Calculated properties

Within r2SCAN+rVV10, La-doped polar orthorhombic HfO2 (Pca2₁) with La on 6.25% of cation sites and charge-compensating vacancies on 1.56% of O sites ((111) film, 0% biaxial strain, Hf30La2O63 SQS cell, single domain, axis 1 = long axis, axis 3 ∥ P (fluorite reference)) (remark: not checked against measurements) is found to have a piezoelectric constant d33,f of a clamped film (along its normal) of -3.09 pm/V. bcc molybdenum (r2SCAN lattice parameters and atomic positions) was studied in HSE06 + Boltzmann transport with a constant relaxation time (remark: the same calculation in r2SCAN missed its lab check on Hall coefficients for a constant mean free path; the mean Hall coefficient's sign depends on the scattering that is assumed), where its ordinary weak-field Hall coefficient at 295 K (negative if electron-like) equals 0.754 ×10⁻¹⁰ m³/C. the gas-phase reaction SeH(NEt2) → Se + HNEt2 was studied in r2SCAN-D4//PBE0-D3(BJ) (remark: not checked against measurements), where its reaction enthalpy at 298 K equals 129.0 kJ/mol. LaAu2Si2 (I4/mmm, no. 139) (r2SCAN lattice parameters and atomic positions) was studied in PBEsol + Boltzmann transport with a constant mean free path (remark: the same calculation in r2SCAN missed its lab check), where its apparent carrier density from the size of the mean Hall coefficient at 295 K equals 1.89 ×10²² cm⁻³ and its Hall mobility at 295 K per nm of mean free path equals 1.93 cm²/(V s). The band of the N-H stretch of hydrogen-bonded NH3 bonded to Ga (mixed with the N-H stretch of hydrogen-bonded NH2 bonded to Ga; the highest in wavenumber of 3 such; 3 modes per cell) on GaN(0001), with NH2 on three in four of the top Ga atoms and NH3 on the rest (1.0 nm² cell) was studied in PBEsol (remark: the slab has an unscreened polarization field), where its mean length of the stretching bonds equals 1.038 Å. The etch step XeF2(g) → 2 F (each on 1 Ti) + Xe (on 1 Ti) (XeF2 breaking its Xe-F bond) on bare TiC(100) surface (cell area 1.21 nm²) was studied in r2SCAN+rVV10 (remark: not checked against measurements; no saddle was found), where its activation barrier (from the start of the path) equals 0.00 eV. Within LAK on r2SCAN geometries, an In atom (bonded to 6 O; 3.95 Å from the defect) at an O vacancy (charge 0; the missing O was bonded to 1 In and 3 Zn; nearest metals In at 1.5 Å, Zn at 1.7 Å, Zn at 2.4 Å, Zn at 2.4 Å and In at 3.4 Å) in a-InZnO (In:Zn = 1:1) (remark: such values missed their lab check, which had only other elements; a learned potential made the glass) is found to have a quadrupole coupling C_Q of ¹¹⁵In of 106 MHz. the reaction TaCl4(OH)(g) + e⁻ → TaCl4(g) + OH⁻(g) was studied in PBE0-D3(BJ)//ωB97X-D3(BJ) (remark: not checked against measurements), where its thermochemical threshold energy at 0 K equals 2.69 eV. Within r2SCAN, the O atom (of those within 4 Å) whose 1s level changes most at an O vacancy holding one H (charge -1; with two electrons trapped on metals) in amorphous In-Zn oxide (In:Zn = 1:5) (remark: such values missed their lab check; a learned potential made the glass; most sites may ionize in a larger cell; most sites are probably less stable than at charge +1) is found to have a size of the quadrupole coupling C_Q of ¹⁷O (mean over 5 sites) of 2.01 MHz, a size of the quadrupole coupling C_Q of ¹⁷O (lowest of 5 sites) of 0.97 MHz, a size of the quadrupole coupling C_Q of ¹⁷O (highest of 5 sites) of 3.34 MHz and a scatter (1σ) of the size of the quadrupole coupling C_Q of ¹⁷O (over 5 sites) of 0.91 MHz. the gas-phase abstraction Ru(PhEt)(chd) + OH → Ru(cyclo[C(CHCH3)CHCHCHCHCH])(chd) + H2O (PhEt: ethylbenzene, chd: 1,3-cyclohexadiene) was studied in ωB97M-V//ωB97X-D3(BJ), where its Eckart tunneling factor at the highest transition state (100 °C) equals 1, its Eckart tunneling factor at the highest transition state (200 °C) equals 1, its Eckart tunneling factor at the highest transition state (300 °C) equals 1 and its Eckart tunneling factor at the highest transition state (400 °C) equals 1. polar orthorhombic (Pca21) ZrO2 with Ge on 6.25% of the cation sites ((001) film at +1% biaxial strain, one quasi-random Zr30Ge2O64 cell, uniform polarization reversal through the tetragonal structure) was studied in LDA (remark: not checked against measurements; the tetragonal structure is distorted), where its switching barrier equals 22.3 meV per formula unit, its energy of the reversed state relative to the start, with the dopants left in place equals 9.5 meV per formula unit and its spontaneous polarization (half the charge switched along c) equals 44.3 μC/cm². D022-TiGa3 was studied in r2SCAN + Boltzmann transport (remark: this method missed its lab check), where its phonon-limited resistivity at 673 K (along a) equals 27.7 μΩ cm, its phonon-limited resistivity at 673 K (along c) equals 30.6 μΩ cm and its phonon-limited resistivity at 673 K (averaged over directions) equals 28.6 μΩ cm. Within ωB97X-D3(BJ), gaseous MgI(OH) (name: hydroxoiodomagnesium) is found to have a Hirshfeld charge on the Mg atom of 0.68 e, a Hirshfeld charge on the I atom of -0.29 e and a Hirshfeld charge on the hydroxo ligand of -0.38 e. Within transition-state theory on ωB97M-V//r2SCAN+rVV10, the reaction aniline → NHPh* + H* (by N-H scission) on hydroxylated wurtzite ZnO(0001) (5.6 bridging OH/nm²) (lateral cell area 1.08 nm², under 10 Pa of gas) (remark: r2SCAN+rVV10 missed its lab check on sticking probabilities; includes a rearrangement of the surface; the polar slab has an unscreened field; the product can fall back, so it assumes a further step that takes 1 s) is found to have a log10 of the net rate per site in s⁻¹, ignoring competing reactions (150 °C) of -4.8, a log10 of the net rate per site in s⁻¹, ignoring competing reactions (250 °C) of -3.9, a log10 of the net rate per site in s⁻¹, ignoring competing reactions (350 °C) of -4.7 and a log10 of the net rate per site in s⁻¹, ignoring competing reactions (450 °C) of -6.0. N_i in α-gallia (R-3c, no. 167) (μi = μi(pure element) for every species) was studied in rev-vdW-DF2 with HSE06 band edges (remark: a lower state may be missing; an unsure finite-size correction; not checked against measurements), where its formation energy with Fermi level in mid gap equals 5.64 eV and its most stable charge with Fermi level in mid gap equals 3 e. Within PBEsol on r2SCAN+rVV10 geometries, N on the O sublattice at the 180° domain boundary on (010) in polar orthorhombic Hf0.5Zr0.5O2 (Pca2_1, No. 29) (with the tetragonal pattern reversed and the polar layers in register, which is locally Pbca, cations ordered in planes that alternate along c, charge -1, defect at (0.25, 0.75, 0.25) of the non-polar parent's cell, 3-fold O site, one defect per 53 Å² of wall) (remark: not checked against measurements; uncorrected for its images' field, which can attract the wall) is found to have a binding energy to the wall (positive if they attract) of 0.045 eV and a size of its energy difference between the two domains of 0.000 eV. A C atom (in C6H16N, which has no bond to the surface; bonded to 3 H and C; one of 3 alike) of reacted NEt3 (turned into C6H16N (with H from the slab, with no bond to the surface)) on Ru(0001), with a full layer of H in fcc hollows (coverage 0.99 per nm²) was studied in r2SCAN ΔSCF on r2SCAN+rVV10 geometries (remark: not checked against measurements; other products may be lower), where its initial-state part of the C 1s shift (relative to C bonded to 3 H and C in gaseous NEt3, after adding the adsorbate-free surface's work function) equals 2.47 eV. Within a collision-limit estimate on ωB97M(2)//PBE0-D3(BJ), the gas-phase reaction SnCl3(NEt2) → SnCl2(NEt2) + Cl (remark: not checked against measurements) is found to have a log10 of an upper bound on the high-pressure rate constant in s⁻¹ (200 °C) of -19.4, a log10 of an upper bound on the high-pressure rate constant in s⁻¹ (300 °C) of -13.0 and a log10 of an upper bound on the high-pressure rate constant in s⁻¹ (400 °C) of -8.4. the formation of SiCl3* and SiCl2* from SiCl2SiCl3* on (10-11)-oriented hexagonal MoSi2 with a terminating Si layer was studied in harmonic transition-state theory on optB88-vdW//rev-vdW-DF2 (remark: the same calculation in rev-vdW-DF2 missed its lab check on barriers), where its log10 of the forward rate constant in s⁻¹ (200 °C) equals 8.5, its log10 of the forward rate constant in s⁻¹ (300 °C) equals 9.2, its log10 of the forward rate constant in s⁻¹ (400 °C) equals 9.7 and its log10 of the backward rate constant in s⁻¹ (300 °C, per site at unit coverages) equals 2.7. The reaction O-H* + Hf(NMe2)4 → O-Hf(NMe2)3* + HNMe2 (Hf(NMe2)4 = tetrakis(dimethylamido)hafnium) at a full inhibitor layer of iodoethane (bound by EtI → C2H5* + I*; 1.7 per nm²) on amorphous HfO2 film surface with an areal OH density of 6.7/nm² (supercell area of 1.19 nm²) was studied in optB88-vdW//r2SCAN+rVV10 (remark: not checked against measurements; one patch of a glass that a learned potential made; other bonds change too), where its transition-state energy (relative to the separated reactants) equals -1.78 eV, its shift of the transition-state energy by the inhibitor (inhibited less uninhibited surface, each at its best site) equals 0.23 eV, its reaction energy (from the separated reactants to the adsorbed products) equals -2.48 eV and its reaction energy (from the separated reactants to the separated products) equals -1.38 eV. the aqueous cleavage of the Si-Si bond of SiH-Si across the dimer of a nine-atom cage cut from Si(100) and capped with H (a cluster model of silicon) by water (neat H₂O, direct path not via an adduct, 3 added explicit H₂O) was studied in ωB97M-V/SMD//B3LYP-D4 (remark: this method missed its lab check), where its Gibbs energy barrier at 25 °C (largest rise from the reactants or any minimum reached first) equals 96.8 kJ/mol and its log10 of the Eyring rate per bond in s⁻¹ (25 °C, in pure water) equals -4.2. Within ωB97M-V//PBE0-D3(BJ), the gas-phase reaction AlH2Et → AlH + C2H6 (remark: not checked against measurements) is found to have an activation enthalpy at 298 K (one step) of 251.4 kJ/mol, a Gibbs energy of activation at 298 K and 1 bar (one step) of 256 kJ/mol, a Gibbs energy of activation at 500 K and 1 bar (one step) of 259 kJ/mol and a Gibbs energy of activation at 700 K and 1 bar (one step) of 262 kJ/mol. Mg-doped polar orthorhombic Hf0.5Zr0.5O2 (Pca2₁) with Mg on 3.12% of cation sites and charge-compensating vacancies on 1.56% of O sites (biaxially strained (+2%) (111) film, single Zr16Hf15MgO63 SQS, coherent polarization reversal by exchange of the polar and nonpolar spacer layers) was studied in r2SCAN (remark: not checked against measurements; another path to the same state is lower), where its switching barrier equals 45.7 meV per formula unit. the third intermediate in the aqueous cleavage of the Si-O bond of Si(OH)2F-OSi(OH)3 (a cluster model of SiO2) by water (helped by H2PO4⁻) (3 further explicit waters, etchant at 1 mol/L, associative path; at this point: adduct) was studied in B3LYP-D4/C-PCM, where its Si-O distance (bond to the leaving group) equals 1.955 Å.